r2SCAN+rVV10 gives rhombohedral SnGe6Se8 (R-3, #148) a calculated least direct gap with spin-orbit coupling of 0.64 eV.
r2SCAN+rVV10 gives trigonal strontium perrhenate (P-3m1, #164) a calculated least direct gap with spin-orbit coupling of 4.40 eV.
r2SCAN+rVV10 predicts that rhombohedral Ga2ZrI6 (R-3, #148) has a calculated least direct gap with spin-orbit coupling of 1.24 eV.
r2SCAN+rVV10 predicts that triclinic RbSbS2 (P-1, #2) has a calculated least direct gap with spin-orbit coupling of 2.19 eV.
r2SCAN gives BiF3 (P-3c1) a calculated least direct gap with spin-orbit coupling of 4.91 eV.
r2SCAN+rVV10 predicts that tetragonal AgCd2AlTe4 (I-42m, #121) has a calculated least direct gap with spin-orbit coupling of 1.21 eV.
r2SCAN+rVV10 gives matlockite-type CaIF a calculated least direct gap with spin-orbit coupling of 4.38 eV.
r2SCAN+rVV10 predicts that monoclinic Ca2I3Cl (C2/m, #12) has a calculated least direct gap with spin-orbit coupling of 3.93 eV.